Within DFT-r2SCAN, ordered EuGe₀.₇₅Si₀.₂₅ in Pmm2, No. 25 is found to have a mean Bader atomic volume of europium of 22.4 Å³, a mean Bader atomic volume of germanium of 29.4 Å³ and a mean Bader atomic volume of silicon of 28.7 Å³.
Ta₃CP in Cmcm, No. 63 was studied in DFT-r2SCAN, where its real part of the dielectric function at 633 nm equals -1.3 and its Im(ε) at 633 nm equals 15.
Hf₂NbIn in P4/mmm, No. 123 was studied in DFT-r2SCAN, where its imaginary part of the dielectric constant due to interband transitions at 3 eV equals 20 and its imaginary part of the dielectric constant due to interband transitions at 5 eV equals 11.
Fr₂LiMoF₆ in Fm3̄m, No. 225 was studied in r2SCAN+U, where its local magnetic moment on Mo equals 1.78 μ_B and its local magnetic moment on F equals 0.03 μ_B.
TaMnRuSi in F4̄3m, No. 216 was studied in DFT-r2SCAN, where its tantalum 5d occupation number per atom equals 3.9, its DOS-weighted average of E − EF over occupied Ta 5d states equals -3.64 eV, its manganese 3d occupation number per atom equals 6.1, its DOS-weighted average of E − EF over occupied Mn 3d states equals -1.64 eV, its ruthenium 4d occupation number per atom equals 7.4 and its DOS-weighted average of E − EF over occupied Ru 4d states equals -3.59 eV.
AuGeS in Amm2, No. 38 was studied in DFT-r2SCAN, where its optical reflectivity R at 450 nm equals 39 %, its optical reflectivity R at 550 nm equals 33 %, its optical reflectivity R at 633 nm equals 24 % and its optical reflectivity R at 650 nm equals 26 %.
Within DFT-r2SCAN, La₂Zn₅Ge in Cmcm, No. 63 is found to have a bulk modulus B0 of 75 GPa.
KTl2PaBr8 in P2/m was studied in r2SCAN+rVV10 shifted to the HSE06 gap, where its theoretical absorption onset relative to the band gap equals 0.28 eV, its photon energy hν at the 10 per micron onset of direct absorption equals 2.89 eV, its absorption coefficient at 589 nm from direct transitions equals 0.020 per μm and its η_max of an ideal 0.5 μm thick solar cell (direct transitions only) equals 13.0 %.
NaCu(SO₄)F in C2/c, No. 15 was studied in DFT-r2SCAN, where its bulk modulus B0 equals 56 GPa.
Within DFT-r2SCAN, Ca₄GeN₄ in P1̄, No. 2 is found to have a germanium 4s occupation number per atom of 1.0, an occupied Ge 4s band centre relative to the VBM of -9.75 eV, a germanium 4p occupation number per atom of 1.3, an occupied Ge 4p band centre relative to the VBM of -3.06 eV, a nitrogen 2p occupation number per atom of 4.7 and an occupied N 2p band centre relative to the VBM of -1.38 eV.
ScNiIr₂ in P4/mmm, No. 123 was studied in DFT-r2SCAN, where its formation enthalpy equals -0.56 eV per atom.
Tl₂BeSiTe₄ in I4̄2m, No. 121 was studied in r2SCAN+rVV10, where its tellurium 5p occupation number per atom equals 4.2 and its occupied Te 5p band centre relative to the VBM equals -2.16 eV.
Within DFT-r2SCAN, Ca₈PtZn₂ in Cm, No. 8 is found to have a Ca-3d N(EF) per eV per Ca atom of 0.60, a Pt-5d N(EF) per eV per Pt atom of 0.091 and a Zn-3d N(EF) per eV per Zn atom of 0.005.
Within DFT-r2SCAN, SrRhGa₄ in Pmma, No. 51 is found to have a rhodium 4d occupation number per atom of 8.4, a DOS-weighted average of E − EF over occupied Rh 4d states of -3.00 eV, a gallium 4s occupation number per atom of 1.2, a DOS-weighted average of E − EF over occupied Ga 4s states of -6.19 eV, a gallium 4p occupation number per atom of 2.2 and a DOS-weighted average of E − EF over occupied Ga 4p states of -3.12 eV.
Within DFT-r2SCAN, Sr2InRuO6 in P21/c is found to have an elastic constant C46 of 1.6 GPa.
Within DFT-r2SCAN, V₅Si₃N in P6₃/mcm, No. 193 is found to have an elastic constant C11 of 413 GPa, an elastic constant C12 of 131 GPa, an elastic constant C13 of 126 GPa, an elastic constant C33 of 352 GPa and an elastic constant C44 of 148 GPa.